Within r²SCAN+rVV10//rev-vdW-DF2, CH$_{2}$NH* → CH$_{2}$* + NH* on the Ni/Si-terminated NiSi(010) surface (b < a < c) (remark: not checked against measurements) is found to have a reaction energy with each species adsorbed separately of -0.61 eV.

Within optB88-vdW//rev-vdW-DF2, O$_{3}$* dissociation to O$_{2}$* + O* at the (111) surface of platinum (remark: not checked against measurements) is found to have a reaction energy with each species adsorbed separately of -1.62 eV.

Within r²SCAN+rVV10, the reaction [C2H3O2]* + MoCl5 → Cl* + [C2H3O2]MoCl4* at a full inhibitor layer of acetic acid (bound by AcOH + OH* → C2H3O2* + H2O; 5.4 per nm²) on amorphous Al2O3 with 7.2 OH per nm² (1.11 nm² cell) (remark: not checked against measurements; one patch of a glass that a learned potential made; other bonds change too; the reference layer relaxed to a lower form; the slab has a lower form) is found to have a reaction energy from the separated reactants to the adsorbed products of -0.22 eV.

Within RPBE//rev-vdW-DF2, the reaction HN(CH3)2* → CH3NHCH2* + H* on Ni(111) (remark: not checked against measurements) is found to have a reaction energy with each species adsorbed separately of 0.33 eV.